Calculated properties

- Fe3CoB2 (iron cobalt boride) (No. 42): DFT-LDA magnetic moment 0.9 μ_B/atom
- Na4FeNi3O8 (sodium iron nickel oxide) (No. 12): PBE+U magnetic moment 0.5 μ_B/atom
- Gd2SeO (R-3m): r²SCAN magnetic moment 0.0 μ_B/atom
- ScCrB4 (scandium chromium boride) (No. 47): GGA-PBE magnetic moment 0.2 μ_B/atom
- intermetallic TiCo2Cu (No. 156): r²SCAN magnetic moment 0.9 μ_B/atom
- Mn2Bi3Sb3O14 (No. 166): r²SCAN magnetic moment 0.0 μ_B/atom
- RuCoSi2 (ruthenium cobalt silicide) (No. 4), -3% biaxial strain in the (001) plane, other dimensions held: GGA-PBEsol magnetic moment 0.0 μ_B/atom
- Cr2SbTe (P-6m2), +2.4% biaxial strain in the (0001) plane, other dimensions held: DFT-LDA magnetic moment 1.7 μ_B/atom
- CdCuO2 (cadmium copper oxide) (No. 156), +2.4% uniaxial strain along [0001]: DFT-LDA magnetic moment 0.0 μ_B/atom
- Mn2CuZn (P4/mmm): LDA (VWN) (remark: not the ground state) magnetic moment 1.6 μ_B/atom
- Fe (I4/mmm): rSCAN magnetic moment 0.0 μ_B/atom; vs experiment: Fe (bct, I4/mmm): saturation moment per atom 2.2 μB (40 K, 0.8 nm film on MgO(001), Au capped, polarised neutron reflection)
- Ti4CrMoN6 (titanium chromium molybdenum nitride) (No. 12), +1.2% uniaxial strain along [100]: GGA-PBEsol magnetic moment 0.2 μ_B/atom
- intermetallic PdCo2 (No. 164): DFT-LDA magnetic moment 1.3 μ_B/atom
- MnCoOS (No. 8), -1% uniaxial strain along [010]: PBE+D2 magnetic moment 0.0 μ_B/atom
- intermetallic TaWCo4 (No. 216): GGA-PBE magnetic moment 0.1 μ_B/atom
- monoclinic Na3CrF6: PBE+U magnetic moment 0.3 μ_B/atom
- intermetallic Ca5Co2Hg (No. 140): GGA-PBE magnetic moment 0.3 μ_B/atom
- FeVO4-II, +0.75% shear strain between [001] and [010]: AM05+U (remark: not the ground state) magnetic moment 0.8 μ_B/atom
- double perovskite Ba2NiWO6: PBE+U magnetic moment 0.2 μ_B/atom
- FeSbO4 (No. 22), +1.6% biaxial strain in the (100) plane: GGA-PBE magnetic moment 0.0 μ_B/atom
- MoVTe4 (molybdenum vanadium telluride) (No. 187), +0.75% biaxial strain in the (0001) plane: GGA-PBEsol magnetic moment 0.1 μ_B/atom
- intermetallic Fe5Co6Pt2Cu (No. 99): GGA-PBEsol magnetic moment 1.8 μ_B/atom
- EuPt4C (europium platinum carbide) (No. 62): PBE+U magnetic moment 1.2 μ_B/atom
- intermetallic Fe5Co2Ni3 (No. 10), +2% uniaxial strain along [010], other dimensions held: GGA-PBE magnetic moment 1.8 μ_B/atom
- intermetallic Fe2RuPd (No. 47), on the lattice of Fe2CoPd: GGA-PBEsol magnetic moment 1.1 μ_B/atom
- intermetallic Co2Cu2Al (No. 44), -0.5% uniaxial strain along [100]: WC magnetic moment 0.5 μ_B/atom
- perovskite KNiF3, +1.5% biaxial strain in the (001) plane: GGA-PBEsol (remark: not the ground state) magnetic moment 0.4 μ_B/atom
- Co2Ni2SiGe (No. 156): GGA-PBEsol magnetic moment 0.0 μ_B/atom
- Ba2AsVO6 (No. 38): HSE (remark: doubtful: the k-mesh, or the interpolation on it, may be too coarse) magnetic moment 0.1 μ_B/atom
- WMn (R-3m): GGA-PBEsol (remark: not the ground state; doubtful) magnetic moment 0.6 μ_B/atom
- Gd2SiWO8 (No. 82): GGA-PBEsol magnetic moment 1.2 μ_B/atom
- ScCr4As2 (P42/mnm): GGA-PBE magnetic moment 0.0 μ_B/atom